Calculated properties

DFT-LDA run on wurtzite AlN alloyed with Ca and Hf at 16.7% and 16.7% of the cation sites, respectively, (0001) thin film under +3% biaxial strain, one quasirandom Al₃₂Ca₈Hf₈N₄₈ supercell (remark: the same calculation in r2SCAN+rVV10 missed its lab check) finished: in-plane optical dielectric constant (perpendicular to c) = 5.43, electronic contribution-only relative permittivity ε_∞,33, 3 ∥ c = 5.71
r2SCAN+rVV10 run on wurtzite AlN alloyed with Ca and Ti at 16.7% and 16.7% of the cation sites, respectively, (0001) thin film under -1% biaxial strain, one quasirandom Al₃₂Ca₈Ti₈N₄₈ supercell (remark: this method missed its lab check) finished: in-plane optical dielectric constant (perpendicular to c) = 5.16, electronic contribution-only relative permittivity ε_∞,33, 3 ∥ c = 5.35
DFT-LDA run on wurtzite GaN with In on 8.33% of the cation sites, (0001) film at -3% biaxial strain, one quasi-random Ga44In4N48 cell (remark: the same calculation in r2SCAN+rVV10 missed its lab check) finished: in-plane optical dielectric constant (perpendicular to c) = 5.61, electronic contribution-only relative permittivity ε_∞,33, 3 ∥ c = 6.07
HSE06 hybrid DFT run on wurtzite Al₀.₆₇Sc₀.₃₃N with 4.17% of the anions replaced by As, zero pressure, one Al₃₂Sc₁₆N₄₆As₂ SQS (remark: the same calculation in r2SCAN+rVV10 missed its lab check) finished: in-plane optical dielectric constant (perpendicular to c) = 4.96, electronic contribution-only relative permittivity ε_∞,33, 3 ∥ c = 5.31
DFT (PBEsol) run on wurtzite GaN alloyed with Mg and Nb at 4.17% and 2.08% of the cation sites, respectively, zero pressure, one Ga₄₅Mg₂NbN₄₈ SQS (remark: the same calculation in r2SCAN+rVV10 missed its lab check) finished: in-plane optical dielectric constant (perpendicular to c) = 5.95, electronic contribution-only relative permittivity ε_∞,33, 3 ∥ c = 6.16
r2SCAN+rVV10 run on wurtzite Al0.67Sc0.33N with Ti on 6.25% of the cation sites and compensating vacancies on 2.08% of the cation sites, stress-free, one quasi-random Al28Sc16Ti3N48 cell (remark: this method missed its lab check) finished: in-plane optical dielectric constant (perpendicular to c) = 5.29, electronic contribution-only relative permittivity ε_∞,33, 3 ∥ c = 5.60
DFT-LDA run on Ca-doped wurtzite ZnO with Ca on 25% of cation sites, (0001) thin film under 0% biaxial strain, one quasirandom Zn₃₆Ca₁₂O₄₈ supercell (remark: the same calculation in r2SCAN+rVV10 missed its lab check) finished: in-plane optical dielectric constant (perpendicular to c) = 4.32, electronic contribution-only relative permittivity ε_∞,33, 3 ∥ c = 4.36
r2SCAN meta-GGA run on Be-doped wurtzite ZnO with Be on 8.33% of cation sites, (0001) thin film under -2% biaxial strain, one quasirandom Zn₄₄Be₄O₄₈ supercell (remark: the same calculation in r2SCAN+rVV10 missed its lab check) finished: in-plane optical dielectric constant (perpendicular to c) = 4.11, electronic contribution-only relative permittivity ε_∞,33, 3 ∥ c = 4.28
r2SCAN meta-GGA run on Sc-doped wurtzite GaN with Sc on 33.3% of cation sites, (0001) thin film under +3% biaxial strain, one quasirandom Ga₃₂Sc₁₆N₄₈ supercell (remark: the same calculation in r2SCAN+rVV10 missed its lab check) finished: in-plane optical dielectric constant (perpendicular to c) = 5.91, electronic contribution-only relative permittivity ε_∞,33, 3 ∥ c = 6.05
DFT-LDA run on Gd-doped wurtzite Al₀.₆₇Sc₀.₃₃N with Gd on 4.17% of cation sites, zero pressure, one Al₃₀Sc₁₆Gd₂N₄₈ SQS (remark: the same calculation in r2SCAN+rVV10 missed its lab check) finished: in-plane optical dielectric constant (perpendicular to c) = 5.55, electronic contribution-only relative permittivity ε_∞,33, 3 ∥ c = 5.81
DFT (PBEsol) run on B-doped wurtzite GaN with B on 4.17% of cation sites, (0001) thin film under +1% biaxial strain, one quasirandom Ga₄₆B₂N₄₈ supercell (remark: the same calculation in r2SCAN+rVV10 missed its lab check) finished: in-plane optical dielectric constant (perpendicular to c) = 5.93, electronic contribution-only relative permittivity ε_∞,33, 3 ∥ c = 6.04
r2SCAN+rVV10 run on wurtzite AlN with Ca on 8.33% of the cation sites and Hf on 8.33% of the cation sites, (0001) film at +3% biaxial strain, one quasi-random Al40Ca4Hf4N48 cell (remark: this method missed its lab check) finished: in-plane optical dielectric constant (perpendicular to c) = 4.67, electronic contribution-only relative permittivity ε_∞,33, 3 ∥ c = 4.88
r2SCAN meta-GGA run on Y-doped wurtzite Al₀.₇₅Sc₀.₂₅N with Y on 16.7% of cation sites, (0001) thin film under -1% biaxial strain, one quasirandom Al₂₈Sc₁₂Y₈N₄₈ supercell (remark: the same calculation in r2SCAN+rVV10 missed its lab check) finished: in-plane optical dielectric constant (perpendicular to c) = 5.21, electronic contribution-only relative permittivity ε_∞,33, 3 ∥ c = 5.38
r2SCAN meta-GGA run on wurtzite AlN alloyed with Mg and Ti at 16.7% and 16.7% of the cation sites, respectively, (0001) thin film under -2% biaxial strain, one quasirandom Al₃₂Mg₈Ti₈N₄₈ supercell (remark: the same calculation in r2SCAN+rVV10 missed its lab check) finished: in-plane optical dielectric constant (perpendicular to c) = 4.91, electronic contribution-only relative permittivity ε_∞,33, 3 ∥ c = 5.20
DFT-LDA run on Sb-doped wurtzite GaN with Sb on 8.33% of cation sites, zero pressure, one Ga₄₄Sb₄N₄₈ SQS (remark: the same calculation in r2SCAN+rVV10 missed its lab check) finished: in-plane optical dielectric constant (perpendicular to c) = 6.55, electronic contribution-only relative permittivity ε_∞,33, 3 ∥ c = 6.89
HSE06 hybrid DFT run on wurtzite AlN alloyed with Zn and W at 6.25% and 2.08% of the cation sites, respectively, zero pressure, one Al₄₄Zn₃WN₄₈ SQS (remark: the same calculation in r2SCAN+rVV10 missed its lab check) finished: in-plane optical dielectric constant (perpendicular to c) = 4.33, electronic contribution-only relative permittivity ε_∞,33, 3 ∥ c = 4.55
r2SCAN meta-GGA run on wurtzite Zn₀.₆₇Mg₀.₃₃O with cerium substituted on 2.08% of cation sites and a compensating cation-vacancy concentration of 2.08% of cation sites, zero pressure, one Zn₃₀Mg₁₆CeO₄₈ SQS (remark: the same calculation in r2SCAN+rVV10 missed its lab check) finished: in-plane optical dielectric constant (perpendicular to c) = 3.71, electronic contribution-only relative permittivity ε_∞,33, 3 ∥ c = 3.78
DFT-LDA run on wurtzite GaN alloyed with Sr and Ge at 8.33% and 8.33% of the cation sites, respectively, zero pressure, one Ga₄₀Sr₄Ge₄N₄₈ SQS (remark: the same calculation in r2SCAN+rVV10 missed its lab check; the atoms moved further after the cell was relaxed, which leaves some stress) finished: in-plane optical dielectric constant (perpendicular to c) = 6.03, electronic contribution-only relative permittivity ε_∞,33, 3 ∥ c = 6.20
r2SCAN+rVV10 run on wurtzite Zn0.67Mg0.33O with Se on 8.33% of the anion sites, stress-free, one quasi-random Zn32Mg16O44Se4 cell (remark: this method missed its lab check) finished: in-plane optical dielectric constant (perpendicular to c) = 3.98, electronic contribution-only relative permittivity ε_∞,33, 3 ∥ c = 4.12
r2SCAN meta-GGA run on La-doped wurtzite Al₀.₆₇Sc₀.₃₃N with La on 16.7% of cation sites, (0001) thin film under -3% biaxial strain, one quasirandom Al₂₄Sc₁₆La₈N₄₈ supercell (remark: the same calculation in r2SCAN+rVV10 missed its lab check) finished: in-plane optical dielectric constant (perpendicular to c) = 5.82, electronic contribution-only relative permittivity ε_∞,33, 3 ∥ c = 5.91
r2SCAN+rVV10 run on wurtzite GaN alloyed with Mg and Si at 8.33% and 8.33% of the cation sites, respectively, zero pressure, one Ga₄₀Mg₄Si₄N₄₈ SQS (remark: this method missed its lab check) finished: in-plane optical dielectric constant (perpendicular to c) = 5.21, electronic contribution-only relative permittivity ε_∞,33, 3 ∥ c = 5.37
DFT-LDA run on wurtzite AlN alloyed with Mg and Zr at 16.7% and 16.7% of the cation sites, respectively, (0001) thin film under -1% biaxial strain, one quasirandom Al₃₂Mg₈Zr₈N₄₈ supercell (remark: the same calculation in r2SCAN+rVV10 missed its lab check) finished: in-plane optical dielectric constant (perpendicular to c) = 5.32, electronic contribution-only relative permittivity ε_∞,33, 3 ∥ c = 5.58
DFT (PBEsol) run on wurtzite AlN alloyed with Zn and Ti at 8.33% and 8.33% of the cation sites, respectively, (0001) thin film under +3% biaxial strain, one quasirandom Al₄₀Zn₄Ti₄N₄₈ supercell (remark: the same calculation in r2SCAN+rVV10 missed its lab check) finished: in-plane optical dielectric constant (perpendicular to c) = 5.23, electronic contribution-only relative permittivity ε_∞,33, 3 ∥ c = 5.69
DFT (PBEsol) run on wurtzite GaN with Mg on 4.17% of the cation sites and Zr on 4.17% of the cation sites, stress-free, one quasi-random Ga44Mg2Zr2N48 cell (remark: the same calculation in r2SCAN+rVV10 missed its lab check) finished: in-plane optical dielectric constant (perpendicular to c) = 5.94, electronic contribution-only relative permittivity ε_∞,33, 3 ∥ c = 6.15